First-principles data

When RbIrSe2 (P-3m1) is calculated with rSCAN, the computed band gap Eg is 1.29 eV. When MgZr4Cu (P4/mmm) is calculated with DFT-HSE06, the computed band gap Eg is 0.00 eV. When MgO (P3m1) (using the ZnO cell parameters) is calculated with QSGW, the computed band gap Eg is 7.74 eV. Experiment gives unstrained MgO (NaCl type, Fm-3m) a band gap of 8.0 eV. We ran GFN1-xTB (tight binding) on ordered Ge0.75Si0.25 (P-4m2) (uniaxially strained by +1.5% along [001]) (remark: doubtful: the gap is so narrow that the bands may be crossed or inverted) and found that its computed band gap Eg is 0.14 eV.